r2SCAN+rVV10 gives the reaction Si-H* + Zr(NEtMe)4 → Si-Zr(NEtMe)3* + HNEtMe (ligand exchange on a hydrogen-ended surface) on Si(100)-(2×1), with one H on each dimer atom (1.18 nm² cell) (remark: its k-points omit Γ, so the gap may be too wide) a theoretical gap of the thin slab with its surface states (before the step) of 1.69 eV and a theoretical gap of the thin slab with its surface states (after the step, with any gaseous product gone) of 1.68 eV.
HSE06-D3(BJ)//r2SCAN+rVV10 gives the etch step (*N)SiF3 + COF2(g) → *N(COF) + SiF4(g) (COF2 breaking the last Si-N back bond; once the site has reacted with 2 HF; the site also has a dative bond) on β-Si3N4(0001) surface with 6.0 NH2 groups and 6.0 NH groups per nm² (simulation cell of 1.50 nm²) (remark: the reference surface relaxed to a lower form) a theoretical gap of the thin slab with its surface states (before the step) of 4.73 eV, a highest occupied level of the slab (before the step, relative to vacuum) of -5.71 eV and a lowest unoccupied level of the slab (before the step, relative to vacuum) of -0.98 eV.
HSE06-D3(BJ)//r2SCAN+rVV10 gives the etch step (*Ge)SiF3 + H2O(g) → *GeH + SiF3(OH)(g) (H2O breaking the last Si-Ge back bond) on (111)-oriented germanium in which every top surface atom carries one H atom (simulation cell of 1.25 nm²) (remark: its k-points omit Γ, so the gap may be too wide) a theoretical gap of the thin slab with its surface states (before the step) of 1.82 eV, a highest occupied level of the slab (before the step, relative to vacuum) of -5.27 eV, a lowest unoccupied level of the slab (before the step, relative to vacuum) of -3.45 eV, a theoretical gap of the thin slab with its surface states (at the transition state) of 1.80 eV, a theoretical gap of the thin slab with its surface states (after the step, with any gaseous product gone) of 1.82 eV and a highest occupied level of the slab (after the step, with any gaseous product gone, relative to vacuum) of -4.87 eV.
HSE06-D3(BJ)//r2SCAN+rVV10 predicts that the etch step (*Ge)2(*GeCl)SiCl + Cl2(g) → (*Ge)2SiCl2 + *GeCl2 (Cl2 breaking the Si-Ge dimer bond) on (100) surface of Si0.5Ge0.5 in the 2×1 reconstruction with one Cl at each end of every dimer (reacting Si: initial d(Si-Cl) = 2.04 Å, d(Si-Ge) = 2.38, 2.39, 2.46 Å, 2.46 Å bond broken, 1.22 nm² supercell) (remark: its k-points omit Γ, so the gap may be too wide; one random arrangement of the alloy) has a theoretical gap of the thin slab with its surface states (before the step) of 1.89 eV, a highest occupied level of the slab (before the step, relative to vacuum) of -6.59 eV, a lowest unoccupied level of the slab (before the step, relative to vacuum) of -4.69 eV, a theoretical gap of the thin slab with its surface states (after the step, with any gaseous product gone) of 1.89 eV, a highest occupied level of the slab (after the step, with any gaseous product gone, relative to vacuum) of -6.58 eV and a lowest unoccupied level of the slab (after the step, with any gaseous product gone, relative to vacuum) of -4.68 eV.
r2SCAN+rVV10 gives the reaction Si2H6(g) → SiH3* + SiH3* (dissociative adsorption) at the two atoms of one dimer (bare As and bare As) on adsorbate-free AlAs(001)-c(4×4)β (middle dimer of its block, 1.28 nm² cell) (remark: its k-points omit Γ, so the gap may be too wide; other bonds change too) a theoretical gap of the thin slab with its surface states (with the products adsorbed) of 0.73 eV.
HSE06-D3(BJ)//r2SCAN+rVV10 predicts that the etch step (*O)2Si(OH)2 + H2O(g) → (*O)Si(OH)3 + *OH (H2O breaking the Si-O back bond; once the site has reacted with 1 H2O) on α-SiO2 (quartz) (10-10) with 7.6 vicinal Si–OH per nm² (simulation cell of 1.31 nm²) has a theoretical gap of the thin slab with its surface states (before the step) of 7.45 eV, a highest occupied level of the slab (before the step, relative to vacuum) of -9.45 eV, a lowest unoccupied level of the slab (before the step, relative to vacuum) of -2.00 eV, a theoretical gap of the thin slab with its surface states (at the transition state) of 7.08 eV and a theoretical gap of the thin slab with its surface states (with the products adsorbed) of 7.41 eV.
HSE06-D3(BJ)//r2SCAN+rVV10 gives a neutral Sb atom on Si's site in clean Si(001)-2×1, with its top layer of P (2.36 nm² cell) (remark: a carrier lies partly on the slab's underside; its electronic state is in doubt; its k-points omit Γ, so the gap may be too wide) a theoretical gap of the thin slab with its surface states (with Sb in the third atomic layer (between the dimer rows)) of 0.15 eV, a highest occupied level of the slab (with Sb in the third atomic layer (between the dimer rows), relative to vacuum) of -4.65 eV, a lowest unoccupied level of the slab (with Sb in the third atomic layer (between the dimer rows), relative to vacuum) of -4.50 eV, a theoretical gap of the thin slab with its surface states (with Sb in the fourth atomic layer (under a dimer row)) of 0.12 eV, a highest occupied level of the slab (with Sb in the fourth atomic layer (under a dimer row), relative to vacuum) of -4.63 eV and a lowest unoccupied level of the slab (with Sb in the fourth atomic layer (under a dimer row), relative to vacuum) of -4.51 eV.
HSE06-D3(BJ)//r2SCAN+rVV10 predicts that the etch step PF3(g) → F (on 1 Ga) + PF2 (on 1 Ga and 1 N), with the surface's Ga-N formed, and Ga-N parted (PF3 breaking its P-F bond) on bare (10-10)-oriented GaN substrate (simulation cell of 0.99 nm²) (remark: the saddle covers only a later part of the step) has a theoretical gap of the thin slab with its surface states (at the transition state) of 2.55 eV.
HSE06-D3(BJ)//r2SCAN+rVV10 predicts that the etch step SOCl2(g) → Cl (on 2 Zn) + SOCl (on 1 O and 1 Zn), with the surface's Zn-O formed, and Zn-O parted (SOCl2 breaking its S-Cl bond) on adsorbate-free wurtzite-type ZnO(10-10) (simulation cell of 1.34 nm²) has a theoretical gap of the thin slab with its surface states (before the step) of 2.51 eV, a highest occupied level of the slab (before the step, relative to vacuum) of -6.72 eV and a lowest unoccupied level of the slab (before the step, relative to vacuum) of -4.22 eV.
r2SCAN+rVV10 gives the etch step (*F)2(*O)(*OH)2AlF → the surface without it + AlF3(g) (AlF3 leaving; once the site has reacted with 3 HF) on pristine α-Al2O3(1-102) (simulation cell of 1.22 nm²) a theoretical gap of the thin slab with its surface states (before the step) of 4.82 eV.
HSE06-D3(BJ)//r2SCAN+rVV10 gives the reaction O-H* + SiCl4 → O-SiCl3* + HCl (first ligand exchange) on hydroxylated monoclinic HfO2(-111), with 2.3 terminal OH, 2.3 bridging OH and 2.3 H2O per nm² (in-plane supercell area of 1.31 nm²) (remark: other bonds change too) a theoretical gap of the thin slab with its surface states (after the step, with any gaseous product gone) of 5.83 eV, a highest occupied level of the slab (after the step, with any gaseous product gone, relative to vacuum) of -7.59 eV and a lowest unoccupied level of the slab (after the step, with any gaseous product gone, relative to vacuum) of -1.76 eV.
HSE06-D3(BJ)//r2SCAN+rVV10 gives the reaction CH4(g) + H* → CH3* + H2(g) (exchange with a surface group; the two bonds swap partners) at a surface Si atom on (11-20)-oriented 4H-SiC with its surface capped by H atoms (in-plane supercell area of 1.07 nm²) (remark: its k-points omit Γ, so the gap may be too wide) a theoretical gap of the thin slab with its surface states (before the step) of 4.53 eV, a highest occupied level of the slab (before the step, relative to vacuum) of -5.99 eV, a lowest unoccupied level of the slab (before the step, relative to vacuum) of -1.46 eV, a theoretical gap of the thin slab with its surface states (at the transition state) of 4.27 eV, a theoretical gap of the thin slab with its surface states (after the step, with any gaseous product gone) of 4.53 eV and a highest occupied level of the slab (after the step, with any gaseous product gone, relative to vacuum) of -5.89 eV.
HSE06-D3(BJ)//r2SCAN+rVV10 predicts that the reaction AsH3(g) + Cl* → AsH2* + HCl(g) (exchange with a surface group; the molecule's H atom bonds to the surface group's Cl atom, and the rest of the molecule stays on the surface) at a surface Ga atom on otherwise clean GaP(110) (a neighbouring P bears H, 1.25 nm² cell) (remark: its k-points omit Γ, so the gap may be too wide) has a theoretical gap of the thin slab with its surface states (before the step) of 2.39 eV, a highest occupied level of the slab (before the step, relative to vacuum) of -6.27 eV, a lowest unoccupied level of the slab (before the step, relative to vacuum) of -3.87 eV, a theoretical gap of the thin slab with its surface states (at the transition state) of 2.36 eV, a theoretical gap of the thin slab with its surface states (after the step, with any gaseous product gone) of 2.22 eV and a highest occupied level of the slab (after the step, with any gaseous product gone, relative to vacuum) of -5.98 eV.
HSE06-D3(BJ)//r2SCAN+rVV10 gives the etch step CF3I(g) → CF3 (on 1 O and 1 Ti) + I (on 1 Ti) (CF3I breaking its C-I bond) on bare anatase TiO2(101) (1.16 nm² cell) a theoretical gap of the thin slab with its surface states (before the step) of 4.04 eV, a highest occupied level of the slab (before the step, relative to vacuum) of -8.58 eV, a lowest unoccupied level of the slab (before the step, relative to vacuum) of -4.54 eV, a theoretical gap of the thin slab with its surface states (at the transition state) of 2.06 eV and a theoretical gap of the thin slab with its surface states (with the products adsorbed) of 1.97 eV.
HSE06-D3(BJ)//r2SCAN+rVV10 gives the etch step CCl4(g) → CCl3 (near the surface, with no covalent bond to it) + Cl (on 2 In), where the CCl3 is held as a cation (CCl4 breaking its C-Cl bond) on bare bixbyite In2O3(111) (1.78 nm² cell) a theoretical gap of the thin slab with its surface states (before the step) of 2.35 eV, a highest occupied level of the slab (before the step, relative to vacuum) of -7.22 eV, a lowest unoccupied level of the slab (before the step, relative to vacuum) of -4.87 eV, a theoretical gap of the thin slab with its surface states (at the transition state) of 1.61 eV and a theoretical gap of the thin slab with its surface states (with the products adsorbed) of 1.88 eV.
HSE06-D3(BJ)//r2SCAN+rVV10 predicts that the reaction SiH3(NiPr2) → SiH3* + NiPr2* (dissociative adsorption) on m-ZrO2(-111) surface, adsorbate-free (in-plane supercell area of 1.33 nm²) has a theoretical gap of the thin slab with its surface states (before the step) of 5.25 eV, a highest occupied level of the slab (before the step, relative to vacuum) of -7.57 eV, a lowest unoccupied level of the slab (before the step, relative to vacuum) of -2.32 eV, a theoretical gap of the thin slab with its surface states (at the transition state) of 3.28 eV and a theoretical gap of the thin slab with its surface states (with the products adsorbed) of 4.15 eV.
HSE06-D3(BJ)//r2SCAN+rVV10 predicts that a neutral N atom on C's site in H-covered diamond(111) (in-plane supercell area of 0.88 nm²) (remark: a carrier lies partly on the slab's underside; includes a rearrangement of the surface; its k-points omit Γ, so the gap may be too wide) has a theoretical gap of the thin slab with its surface states (with N in the second atomic layer) of 1.63 eV, a highest occupied level of the slab (with N in the second atomic layer, relative to vacuum) of -2.32 eV, a lowest unoccupied level of the slab (with N in the second atomic layer, relative to vacuum) of -0.69 eV, a theoretical gap of the thin slab with its surface states (with N in the third atomic layer) of 1.90 eV, a highest occupied level of the slab (with N in the third atomic layer, relative to vacuum) of -2.83 eV and a lowest unoccupied level of the slab (with N in the third atomic layer, relative to vacuum) of -0.94 eV.
HSE06-D3(BJ)//r2SCAN+rVV10 gives the etch step CF4(g) → CF3 (on 1 O) + F (on 1 Ge) (CF4 breaking its C-F bond) on pristine rutile GeO2(110) (simulation cell of 1.07 nm²) (remark: sensitive to the slab's thickness) a theoretical gap of the thin slab with its surface states (before the step) of 3.49 eV, a highest occupied level of the slab (before the step, relative to vacuum) of -9.17 eV, a lowest unoccupied level of the slab (before the step, relative to vacuum) of -5.68 eV, a theoretical gap of the thin slab with its surface states (at the transition state) of 2.49 eV and a theoretical gap of the thin slab with its surface states (with the products adsorbed) of 3.54 eV.
HSE06-D3(BJ)//r2SCAN+rVV10 gives the etch step *AsH2 + *AsH → *As + AsH3(g) (AsH3 forming from AsH2 and a neighbouring AsH; once the site has reacted with 3 HF) on bare (110)-oriented GaAs substrate (simulation cell of 1.35 nm²) (remark: its k-points omit Γ, so the gap may be too wide; the reference surface relaxed to a lower form; the saddle covers only a later part of the step) a theoretical gap of the thin slab with its surface states (at the transition state) of 2.10 eV.
r2SCAN+rVV10 gives the reaction O-ZnCl* + H2O → O-Zn(OH)* + HCl (co-reactant's ligand exchange; following O-H* + ZnCl2 → O-ZnCl* + HCl; the grafted Zn is bonded to one O and one OH of the surface) on amorphous InGaZnO4 surface with 6.9 OH groups per square nanometer (in-plane supercell area of 1.16 nm²) (remark: one patch of a glass that a learned potential made) a theoretical gap of the thin slab with its surface states (before the step) of 1.83 eV and a theoretical gap of the thin slab with its surface states (after the step, with any gaseous product gone) of 1.86 eV.
HSE06-D3(BJ)//r2SCAN+rVV10 gives the etch step (*N)(*O)2SiF + H2O(g) → (*O)2SiF(OH) + *NH (H2O breaking the Si-N back bond) on amorphous Si2N2O terminated with 1.7 NH2, 3.4 OH and 3.4 NH groups per nm² (at the reacting Si, whose initial neighbours F, O, O and N sit at 1.59, 1.62, 1.62 and 1.70 Å, with cleavage of the 1.70 Å bond, lateral cell area 1.18 nm²) (remark: one patch of a glass that a learned potential made; one site of one small amorphous model; the surface is metastable, as it has a lower form) a theoretical gap of the thin slab with its surface states (before the step) of 5.28 eV, a highest occupied level of the slab (before the step, relative to vacuum) of -6.67 eV and a lowest unoccupied level of the slab (before the step, relative to vacuum) of -1.39 eV.